Calculations on MoO2I* dissociation to MoOI* + O* on O/Mo(110) with an initial coverage of 6.2 O atoms/nm² (1.12 nm² of surface per periodic cell) with harmonic transition-state theory on optB88-vdW//rev-vdW-DF2 (remark: the same calculation in rev-vdW-DF2 missed its lab check on clean surfaces' barriers; the layer rearranges into a higher form than its reference, and a lower one may exist) yield a log10 k_fwd (s⁻¹) at 200 °C of 9.1, a log10 k_fwd (s⁻¹) at 300 °C of 9.7, a log10 k_fwd (s⁻¹) at 400 °C of 10.1 and a log10 of the site-normalized backward rate constant in s⁻¹ at unit coverages, 300 °C of 4.4.
Calculations on the elementary step acac* + O* → CH3C(O)CHC(CH2)O* + OH* on the (0001) surface of ruthenium (acac: acetylacetonate) with harmonic transition-state theory on optB88-vdW//rev-vdW-DF2 (remark: the same calculation in rev-vdW-DF2 missed its lab check on barriers) yield a lg(k_f/s⁻¹) at 200 °C, site-normalised, unit coverages of 0.1, a lg(k_f/s⁻¹) at 300 °C, site-normalised, unit coverages of 2.4, a lg(k_f/s⁻¹) at 400 °C, site-normalised, unit coverages of 4.0 and a log10 of the site-normalized backward rate constant in s⁻¹ at unit coverages, 300 °C of 3.8.